Crystal; Symmetry; Functional; Remark; Energy of mixing from Ba2Sb2O7 and Ba2As2O7 in the Imma structure [meV/atom]
orthorhombic Ba2SbAsO7; Imma; SevenNet-l3i5 (machine-learned potential); doubtful: the cell and its end members may not have kept one structure; -21.79